First-principles data

| formula | space group | system | method | formation enthalpy [eV atom⁻¹] | lab value |
|---|---|---|---|---|---|
| Ce2FeGa6 | Fm-3m, No. 225 | - | DFT (r2SCAN) | -0.5 | - |
| CuCl | P-43m | - | r2SCAN+rVV10 | -0.5 | CuCl (nantokite, F-43m): formation enthalpy -137.2 kJ/mol (298 K) |
| TlDyTe4 | P4/nbm, No. 125 | - | DFT (r2SCAN) | -0.8 | - |
| Mn4NiZnB4 | Pmm2, No. 25 | - | DFT (r2SCAN) | -0.4 | - |
| LiMnCl3 | R3c, No. 161 | - | DFT (r2SCAN) | -1.8 | - |
| NdMnSi | P4/nmm, No. 129 | - | DFT (r2SCAN) | -0.6 | - |
| BaFe2O4 | Ama2, No. 40 | - | DFT (PBE) | -1.9 | - |
| Fr2ZrAs2 | Cmc21, No. 36 | - | r2SCAN+rVV10 | -0.7 | - |
| CoFe2RuO6 | R3 | - | r2SCAN+U | -1.4 | - |
| Ce3BiO4Cl4 | Pmm2, No. 25 | - | r2SCAN+U | -3.0 | - |
| Ta3Co2Si2B | Cmcm | - | DFT (PBE) | -0.6 | - |
| Li2SrGeS4 | I-42m, No. 121 | - | DFT (r2SCAN) | -1.4 | - |
| Lu2YFe3Al3 | R-3m, No. 166 | - | DFT (r2SCAN) | -0.3 | - |
| Rb2LiTl2Cl5 | P4/m | - | r2SCAN+rVV10 | -1.8 | - |
| Rb2GeSe3 | C2/m, No. 12 | - | DFT (PBE) | -0.9 | - |
| Ba6Mg7H26 | Immm | - | DFT (r2SCAN) | -0.5 | - |
| RbIn2Sn2As5 | P-4m2, No. 115 | - | DFT (r2SCAN) | -0.3 | - |
| Cs3BiSb6 | R3c, No. 161 | - | r2SCAN+rVV10 | -0.4 | - |
| Na3Au | P63/mcm, No. 193 | - | DFT (PBE) | -0.1 | - |
| SrNiPd4Sb3 | Amm2 | no spin | DFT (r2SCAN) | -0.6 | - |
| YMnO3 | P21/m, No. 11 | - | r2SCAN+U | -3.0 | - |
| TlSiI3 | Pna21, No. 33 | - | r2SCAN+rVV10 | -0.3 | - |
| RbCaAs | P4/nmm, No. 129 | - | r2SCANh | -1.1 | - |
| Ca6NiMn2N6 | R-3, No. 148 | - | r2SCAN+rVV10 | -0.9 | - |